First-principles data

MS2 run on tetragonal Cu1 Pd2 Pt1 (No. 123) finished: near-Fermi-level density of states (DOS, window half-width ≈ 0.2 eV) = 0.932 states/eV per atom, mean Fermi velocity ⟨vF⟩ = 4.050 10⁵ m/s
DFT-PBEsol run on LiAgCrO4 (I-4), +1.2% uniaxial strain along [001] finished: volume per atom = 14.3 Å³/atom
PET-MAD-S 1.6 (machine-learned potential) run on trigonal Al3 As3 In1 Sb1 (No. 156) (remark: without LO-TO splitting) finished: highest phonon wavenumber at q = 0 (without LO–TO splitting) = 374 cm⁻¹
SevenNet-l3i5 (machine-learned potential) run on tetragonal Cr5 Cu1 (No. 123) finished: bulk modulus = 194 GPa
DFT-HSE06 run on RbAlP (C2/m), -0.8% uniaxial strain along [010] finished: a-axis lattice constant = 10.70 Å, unit cell dimension b = 3.924 Å, c = 8.467 Å, D_calc = 3.071 g/cc, mean NN distance = 2.688 Å, min. Rb–1NN distance = 3.193 Å
MACE-MPA-0 (machine-learned potential) run on trigonal ordered CoSe0.5S0.5 (No. 164) finished: lowest optical-branch frequency at the BZ center (negative for an imaginary mode) = -64.19 cm⁻¹
EAM (force field) run on monoclinic Fe2 Ni3 Pd2 (No. 12) finished: lowest optical-branch frequency at the BZ center (negative for an imaginary mode) = 94.12 cm⁻¹
PET-MAD-S 1.6 (machine-learned potential) run on hexagonal Au1 Ga1 Nb1 (No. 187), in the ZrAuGa lattice finished: Voigt–Reuss–Hill shear modulus = 46.45 GPa, polycrystalline Young's modulus (Hill) = 121.6 GPa, elastic tensor component C11 = 203.2 GPa, elastic tensor component C12 = 131.2 GPa, elastic tensor component C13 = 71.41 GPa, elastic tensor component C33 = 103.2 GPa